| Formula | Space group | System | observed | Functional | Remark | Result |
|---|---|---|---|---|---|---|
| Mg-La-Zn-In compound MgLaZn2In | I-4m2, no. 119 | neutral zinc on the magnesium site, 25-site supercell | - | DFT (r2SCAN) | - | average outward relaxation of the first-neighbor shell around the defect -0.122 Å; largest displacement of a host atom 0.122 Å |
| SrGaP | Pnma | - | - | hybrid DFT (HSE06) | - | computed electronic band gap 0.00 eV |
| ScSbSeTe2 | C2/m | sheet, 1 layer | - | r2SCAN+D3(BJ)+SOC | - | IP 5.32 eV |
| Ti2Te (titanium telluride) | I4/mmm, no. 139 | neutral hydrogen at an interstitial site, 27-atom simulation cell, Ti-rich chemical potentials | - | hybrid DFT (HSE06) | doubtful: it includes the strain energy of another functional's geometry | E_form -0.23 eV |
| Fe3Al (triiron aluminide) | I4/mmm, no. 139 | - | Fe3Al (D03, Fm-3m): ordered moment = 1.46 μB (for Fe, Fe1 site) | hybrid DFT (HSE06) | - | largest local magnetic moment (spin contribution) 2.901 Bohr magnetons |
| CeC3O6H3 | R3m, no. 160 | neutral carbon vacancy defect, 26-site supercell | - | OFR2 | - | density of electronic states g(E) within roughly 0.4 eV on either side of the Fermi level 0.022 states/eV per atom; total magnetic moment per cell 0.000 Bohr magnetons; largest local magnetic moment (spin contribution) 0.000 Bohr magnetons |
| La-Hf-Rh compound LaHfRh2 | P4/mmm, no. 123 | (110)-oriented surface, slab thickness = 4.6 Å | - | r2SCAN+SOC | - | computed electronic band gap 0.00 eV |
| Sn2PbP2Se6 | P-3 | - | - | DFT (r2SCAN) | - | volumetric mass density 5.260 g/cm^3; average nearest-neighbor distance ⟨d_NN⟩ 2.476 Å; unit-cell edge length a 7.364 Å; c 6.590 Å; average distance from Sn to its 6 nearest neighbors 3.089 Å; average distance from Pb to its 6 nearest neighbors 3.058 Å |
| Ta2AlC MAX phase | P6_3/mmc, no. 194 | magnesium-for-aluminum substitution, 1/8 substitution | - | DFT (PBEsol) | - | energy of substitution 0.95 eV |
| BaTiF6 (barium hexafluorotitanate) | - | (11-20)-cut slab, ≈7-Å-thick layer | - | DFT (PBEsol) | - | unit-cell edge length a 4.889 Å; unit-cell edge length b 6.409 Å; average nearest-neighbor distance ⟨d_NN⟩ 1.969 Å; height difference Δz between the highest and lowest atoms 6.377 Å |
| PtNiCu2 | I-4m2 | Co substituting for Cu (site 1 of 2), 10% Co | - | DFT (PBEsol) | doubtful: the average over energy may be far from the value at the Fermi level itself, and can even change the other way | density of electronic states g(E) within roughly 0.4 eV on either side of the Fermi level 1.063 states/eV per atom |
| Mg5STeSe3 | Cm | - | - | SCAN | doubtful: it includes the strain energy of another functional's geometry | mixing energy relative to Mg5SSe4 and Mg5STe4 in the Imm2 structure 8.337 meV per atom |